Within r²SCAN+rVV10, the band of the bend of CH bonded to two C and Ru (mixed with the C-C stretch of CH bonded to two C and Ru; C-C stretch of CH bonded to two C; the 4th highest in wavenumber of 6 such; 2 modes per cell) at the reacting site before the step C5H5* + H* → CpH (earlier: CpH dissociates at a bond to H) on bare ruthenium (0001) substrate (cell area 1.0 nm²) (remark: not checked against measurements) is found to have an out-of-plane IR intensity per cell of 0.0 km/mol.
The band of the symmetric Mo-O stretch of O bonded to Hf and Mo (one mode per cell) at the reacting site before the step O-MoO2Cl* + H2O → O-MoO2(OH)* + HCl (earlier: MoO2Cl2 binds at O-H and loses Cl as HCl) on hydroxylated monoclinic HfO2(-111) slab carrying 2.3 bridging and 2.3 terminal OH groups per square nanometer (cell area 1.3 nm²) was studied in rev-vdW-DF2 (remark: not checked against measurements), where its out-of-plane IR intensity per cell equals 52 km/mol.
Within rev-vdW-DF2, the band of the wag of SiH2 bonded to C and Ge (mixed with the rock of CH3 bonded to Si; Si-C stretch of CH3 bonded to Si; one mode per cell) at the reacting site after the step SiH3CH3(g) → SiH2CH3* + H* (at neighbouring atoms of two dimers in one row (bare Si and bare Ge)) on pristine Si(001)(2×1) (cell area 2.4 nm²) (remark: not checked against measurements; the product may have lower forms) is found to have an out-of-plane IR intensity per cell of 6.1 km/mol.
Within rev-vdW-DF2, the band of the Si-N stretch of NH2 bonded to Si (mixed with the motion of the slab's own bonds; 4 modes per cell) at the reacting site after the step Mo(CO)6 → Mo(CO)5* + CO on β-Si3N4(0001) (NH2: 6.0 nm⁻², NH: 6.0 nm⁻²) (cell area 1.5 nm²) (remark: not checked against measurements; the product may have lower forms) is found to have an out-of-plane IR intensity per cell of 42 km/mol.
The band of the O-H stretch of weakly hydrogen-bonded OH bonded to Hf and Si (one mode per cell) at the reacting site after the step O-H* + O-Hf(OMe)3* → (O)2Hf(OMe)2* + MeOH (earlier: Hf(OMe)4 monomer binds at O-H and loses OMe as MeOH) on amorphous SiO2 with 4.1 OH per nm² (1.5 nm² cell) was studied in r²SCAN+rVV10 (remark: not checked against measurements; one small patch, and a learned potential made the glass; the product may have lower forms), where its out-of-plane IR intensity per cell equals 23 km/mol.
Within rev-vdW-DF2, the band of the Mo-O stretch of O bonded to Mo and Ti (mixed with the Ti-O stretch of O bonded to Mo and Ti; the lower in wavenumber of 2 such; one mode per cell) at the reacting site after the step MoO2Cl2 → MoO2Cl* + Cl* on TiN(100) (bare) (cell area 1.2 nm²) (remark: not checked against measurements; the product may have lower forms) is found to have an out-of-plane IR intensity per cell of 9.7 km/mol.
Within rev-vdW-DF2, the band of the skeletal bend at N bonded to two C and two Mo (mixed with the rock of CH3 bonded to N; symmetric Mo-N stretch of N bonded to two C and two Mo; one mode per cell) at the reacting site before the step NMe2* + H* → HNMe2 (earlier: HNMe2 dissociates at a bond to H) on bare Mo(110) (1.1 nm² cell) (remark: not checked against measurements) is found to have an out-of-plane IR intensity per cell of 0.0 km/mol.
Within r²SCAN+rVV10, the band of the bend of GeH bonded to three Ge (8 modes per cell) at the reacting site before the step Ge-H* + Hf(NMe2)4 → Ge-Hf(NMe2)3* + HNMe2 on Ge(100)-(2×1), with one H on each dimer atom (1.3 nm² cell) (remark: not checked against measurements) is found to have an out-of-plane IR intensity per cell of 1.2 km/mol.